Simulation summary

Q: What does r2SCAN+rVV10 give for the etch step (*Si)(*SiH)2Si• + IF5(g) → (*Si)(*SiH)2SiF + IF4(g) (the dangling bond taking F from IF5) on (110) surface of silicon with every outermost atom terminated by a single hydrogen atom (1.25 nm² supercell) (remark: this method missed its lab check on barriers; semilocal DFT tends to lower or remove radicals' barriers)?
A: The Ea (from the adsorbed state) is 0.32 eV and the transition state energy ETS referenced to the free reactants is -0.11 eV.

Task: estimate the PBEsol on r2SCAN+rVV10 geometries result for an MFM capacitor of P4mm-phase PbZr0.5Ti0.5O3 (001) with its O-terminated IrO2(101) top and bottom electrodes shorted (11 cation planes thick, ending in (Zr,Ti)O2, ordered alloy, rutile IrO2 strained to fit the film, abrupt single-domain model) (remark: the same calculation in HSE06 missed its lab check; the electrode is strained by up to 5.9%; an electrode reconstructed).
Answer: n-type SBH (polarization away from the interface) 1.61 eV, electron barrier Φe at the interface with positive bound polarization charge 0.57 eV, hole Schottky barrier height with polarization pointing away from the interface 0.78 eV and EF − EV at the interface that the polarisation points towards 1.83 eV

Q: What does HSE06 + one-dimensional multiphonon theory give for the vacancy-Si pair (v_O–Si_Hf) in ordered Hf0.5Zr0.5O2 [Pc, #7] (O site, 2 Hf + 2 Zr neighbours at a mean 2.19 Å, net moment 1 μB at charge +1 and 0 μB at charge 0, metastable form at charge 0) (remark: one charge is never the lowest (negative U); other routes probably dominate; such values missed their lab check badly, and real capture can be far faster)?
A: The electron capture cross-section σn at 300 K via direct multiphonon emission, defect charge q = +1 before capture is 2.5e-15 cm², the electron capture cross-section σn at 150 K via direct multiphonon emission, defect charge q = +1 before capture is 3e-15 cm², the electron capture cross-section σn at 450 K via direct multiphonon emission, defect charge q = +1 before capture is 2.7e-15 cm², the direct multiphonon electron capture coefficient at 300 K for the defect in charge state +1 is 2.2e-08 cm³/s and the Eσ for electron capture near 300 K, initial charge state q = +1 is 0.00 eV.

Q: What does DFT (r2SCAN) give for an O atom (bonded to 2 In and 2 Zn; 2.84 Å from the defect) at an O vacancy holding one H (charge -1; as H on metal; the missing O was bonded to 2 In and 2 Zn; nearest metals Zn at 1.9 Å, In at 2.1 Å, Zn at 2.4 Å, In at 2.5 Å and Zn at 2.9 Å) in amorphous In-Zn oxide (In:Zn = 1:2) (remark: not checked against measurements; a learned potential made the glass; it may ionize in a larger cell; metals trap two of the electrons, and in HSE06 such forms are almost never as stable as charge +1; includes a lasting rearrangement of the glass; without the cell's charged background, about 0.2 eV higher per unit of positive charge; with the core hole its sign may differ)?
A: The initial-state O 1s core-level binding energy shift relative to the O average in the defect-free film is 0.16 eV and the ΔEB(O 1s, initial state) with respect to the same site in the defect-free cell is 0.29 eV.

Q: What does PBEsol + Kubo-Greenwood give for F randomly substituted for Al in aluminum [Fm-3m, #225] (defect-to-lattice-site ratio 5.8:100, frozen ions, orientationally averaged) (remark: many defects may have changed form on relaxing)?
A: The electrical resistivity in the T → 0 limit is 19.3 micro-ohm cm and the residual electrical resistivity normalized by defect concentration is 3.3 μΩ cm per % of sites.

Task: estimate the rev-vdW-DF2 with HSE06 band edges result for Mg in an interstitial position in cadmium telluride (chemical potentials referenced to the elemental phases) (remark: a lower state may be missing; not checked against measurements).
Answer: formation energy ΔEf with the Fermi level at the center of the bandgap -0.19 eV and favoured charge state with the Fermi energy at the middle of the band gap 2 e

Q: What does HSE06 on r2SCAN geometries give for a Ga atom (bonded to 4 O; 3.99 Å from the defect) at an O vacancy holding one H (charge -1; as H on metal; the missing O was bonded to 1 Ga and 3 Zn; nearest metals Ga at 1.7 Å, Zn at 1.8 Å, Zn at 2.3 Å, Zn at 2.6 Å and Zn at 3.1 Å) in amorphous Ga-Zn oxide (Ga:Zn = 1:5) (remark: such values missed their lab check; a learned potential made the glass; it may ionize in a larger cell; metals trap two of the electrons, and in HSE06 such forms are almost never as stable as charge +1)?
A: The ⁷¹Ga quadrupolar coupling constant C_Q is -14.0 MHz.

Task: estimate the r2SCAN+rVV10 result for the reaction O-Mo(NtBu)2(NMe2)* → O-Mo(NtBu)(NMe2)(NH)* + Me2C=CH2 (alkene elimination; following O-H* + Mo(NtBu)2(NMe2)2 → O-Mo(NtBu)2(NMe2)* + HNMe2; the grafted Mo is bonded to one O of the surface) on α-cristobalite SiO2(101) terminated by 4.9 non-geminal single silanol groups per nm² (surface cell area 1.63 nm²) (remark: not checked against measurements; a lower path may exist; the path ends above the lowest product, and the step's own rise may be far lower).
Answer: Ea,overall incl. desorption (largest energy increase from any state to a later one) 2.24 eV

Task: estimate the PBE0-D3(BJ)/SMD//B3LYP-D4 with 12 explicit outer waters result for the aqueous half-reaction [WOF3(OH)(H2O)]⁻ + e⁻ ⇌ [WF3(OH)3]²⁻ (remark: the method's mean absolute error on like measurements is 0.19 V).
Answer: standard redox potential (vs. SHE) -1.20 V

Q: What does DFT (r2SCAN) give for tantalum carbide [Fm-3m, #225] (tensile loading in the [110] direction, uniaxial stress state) (remark: not checked against measurements; approximate; only a few wavevectors were tested)?
A: The ideal strength (true stress, limited by phonon instability) is 32.6 GPa and the tensile engineering strain at first instability is 7.6 %.

Q: What does PBEsol on HSE06 geometries give for the O-Al pair (O_N–Al_Si) in disilicon dinitride oxide [Cmc2_1, #36] (charge -1, spin 1/2, about C1 symmetry, nucleus: Al with 2 O at 1.71 to 1.74 Å and 2 N at 1.83 to 1.84 Å, part of the defect, 3.65 Å from the atom with the most spin) (remark: this charge is never the stable one; the isotropic part lacks core polarization)?
A: The isotropic ²⁷Al HFCC is -0.09 MHz and the b(²⁷Al) = (A∥ − A_iso)/2 is 0.24 MHz.

Task: estimate the HSE06 ΔSCF result for an O atom (bonded to 2 Al at 1.94 to 1.96 Å and 2 Ga at 2.01 to 2.07 Å; 4.4 Å from the defect's centre; 0.8 Å into the amorphous Al2O3 from the interface at the Ga face (0001) of GaN) at an N vacancy with added 2 F (charge +1; 1.1 Å into the GaN from the interface at the Ga face (0001) of GaN) in a stack of Al2O3 on (0001)-oriented GaN (remark: atoms' shifts narrowly missed their lab check; one small model of the interface; the glass has partly ordered; includes a wider rearrangement of the stack).
Answer: change in the same atom's O 1s binding energy on introducing the defect 0.51 eV

Task: estimate the harmonic transition-state theory on r2SCAN+rVV10//rev-vdW-DF2 result for *Al(C2H5)3Cl + *RuCl3 → *Al(C2H5)2Cl + *Ru(C2H5)Cl3 on the mixed Al/Ru-terminated RuAl(110) surface (remark: the same calculation in rev-vdW-DF2 missed its lab check on barriers; a bond is so stretched that an adsorbate may be little more than its pieces; the barrier may be far too high, as the path may not begin at the reactant's lowest pose; no saddle, as the path falls straight to the products; the slab's lower magnetic state isn't used).
Answer: log10 of the forward rate coefficient in s⁻¹ per surface site at 200 °C, for unit coverages of the reactants 8.5, log10 of the forward rate coefficient in s⁻¹ per surface site at 300 °C, for unit coverages of the reactants 9.1 and log10 of the forward rate coefficient in s⁻¹ per surface site at 400 °C, for unit coverages of the reactants 9.5

Q: What does DFT (r2SCAN) give for an O atom (bonded to 2 Ga and 1 Zn; 2.88 Å from the defect) at an O vacancy (charge +2; the missing O was bonded to 1 In and 2 Ga; nearest metals Ga at 1.8 Å, In at 2.4 Å, Ga at 2.7 Å, Ga at 3.2 Å and In at 3.6 Å) in amorphous InGaZnO_x (In/Ga/Zn molar ratio 1/1/2) (remark: not checked against measurements; a learned potential made the glass; without the cell's charged background, about 0.2 eV higher per unit of positive charge; with the core hole its sign may differ)?
A: The initial-state O 1s core-level binding energy shift relative to the O average in the defect-free film is 0.06 eV and the ΔEB(O 1s, initial state) with respect to the same site in the defect-free cell is 0.00 eV.

Q: What does PBEsol on HSE06 geometries give for Al on Si's site next to Mg on Si's site in 4H-SiC [P63mc] (4H polytype, charge 0, spin 3/2, on the hexagonal site of Si and the quasi-cubic site of Si, about Cs symmetry, nucleus: Si with 4 C at 1.85 to 1.89 Å, 3.84 Å from the atom with the most spin, mean of 4 alike) (remark: the isotropic part lacks core polarization)?
A: The A_iso(²⁹Si) is 6.17 MHz and the ²⁹Si anisotropic hyperfine parameter b (with A∥ = a + 2b) is -0.41 MHz.

Q: What does ωB97M-V/C-PCM//B3LYP-D4 give for aqueous-phase Si–H bond breaking induced by the HF2⁻ ion in the Si native-oxide model cluster Si(OSiH3)(SiH3)2–H (3 additional explicit water molecules, 1 M etchant, associative mechanism) (remark: this method missed its lab check; no saddle was found, so a constrained structure stands in for it)?
A: The Gibbs free energy of the first transition state (Si-F bond formation) relative to the separated reactants at 25 °C is 38.5 kJ mol⁻¹.